rev-vdW-DF2 predicts that Ru_5/m-HfO2(-111) with 2.3 terminal OH/nm² and 2.3 bridging OH/nm² (best structure from the search, no reaction with the substrate) (remark: the same calculation in r2SCAN+rVV10 missed its lab check; rests on an intact structure that is metastable against reacting with the surface) has a per-atom energy with the bulk metal as zero of 2.66 eV, a cluster binding energy per atom with respect to atoms in vacuum (> 0 if bound) of 4.50 eV and a splitting energy into 3-atom + 2-atom adsorbed clusters of 4.23 eV.